Sn2AgPtSr2 [Pmc21] by DFT (r2SCAN) -> real part of the relative permittivity at 633 nm 2.1, Im(ε) at 633 nm 10
InF3 [R-3c] by DFT (r2SCAN) -> elastic shear modulus 22.5 GPa, elastic modulus 49.3 GPa, Poisson's ratio ν 0.10, mass density 4.83 g/cm3, bulk modulus B 15.3 GPa, universal anisotropy index A^U 5.1 [experiment: density = 4.39 g/cm³ (hexagonal, 298 K)]
AgCuLaSi2 [I-4m2] by DFT (r2SCAN) -> compression modulus 105 GPa
CuTlK2Cl5 [P4/mmm] by r²SCAN+rVV10 -> atomic volume 26 Å³/atom